Simulation summary

[DFT (r2SCAN)] La7Au3 (P63mc): formation enthalpy = -0.57 eV per atom
[DFT (PBEsol)] Y2ScSi2 (P4/mbm): formation enthalpy = -0.84 eV per atom
[r2SCAN+rVV10] RbGdSi(CN2)4 (I-4): formation enthalpy = -0.63 eV per atom
[DFT (r2SCAN)] LiMg6ScGa8Al8O32 (P1): formation enthalpy = -2.84 eV per atom
[hybrid DFT (HSE06)] SmZnAsO (R-3m): formation enthalpy = -1.94 eV per atom
[rev-vdW-DF2] SnBi4Po7 (P-3m1): formation enthalpy = -0.14 eV per atom
[DFT-LDA] Zr5Ge4 (P63/mcm): formation enthalpy = -0.92 eV per atom
[r2SCAN+rVV10] Cs2Li5Bi2 (P-3m1): formation enthalpy = -0.51 eV per atom
[DFT (r2SCAN)] Cu2W4O11Te2 (I4/mmm): formation enthalpy = -1.79 eV per atom
[hybrid DFT (HSE06)] Cu3ZnInSnO6 (P6322): formation enthalpy = -1.20 eV per atom
[DFT (r2SCAN)] Hf6Ti6CuC4N6 (Pm): formation enthalpy = -1.32 eV per atom
[r2SCAN+D4] ScSb4Te2 (R-3m): formation enthalpy = -0.50 eV per atom
[DFT (r2SCAN)] Li12Mg3Hf2Zr7N18 (Cm): formation enthalpy = -1.34 eV per atom
[DFT (r2SCAN)] Ca3Pb6Sb6H (Cm), no spin: formation enthalpy = -0.41 eV per atom
[r2SCAN+rVV10] Tb6PtBr10 (P-1): formation enthalpy = -1.91 eV per atom
[r2SCAN+rVV10] Hf6PdZn (Pm-3): formation enthalpy = -0.14 eV per atom
[r2SCAN+rVV10] Lu3BiS6 (C2/m): formation enthalpy = -1.76 eV per atom
[DFT (r2SCAN)] Ti15TeO32 (Fmm2): formation enthalpy = -3.15 eV per atom
[DFT (r2SCAN)] Ba2Nb4O7 (P4/mmm): formation enthalpy = -2.68 eV per atom
[DFT (r2SCAN)] ordered FeAs0.25P0.75 (Pm): formation enthalpy = -0.34 eV per atom
[DFT (r2SCAN)] GaTiW3Si8N16 (P-6m2): formation enthalpy = -1.04 eV per atom
[DFT (r2SCAN)] NbMn (Pm-3m): formation enthalpy = 0.03 eV per atom
[DFT (r2SCAN)] Ag3In (P63/mmc): formation enthalpy = -0.05 eV per atom
[DFT (r2SCAN)] Mo2OS3 (Cm): formation enthalpy = -1.20 eV per atom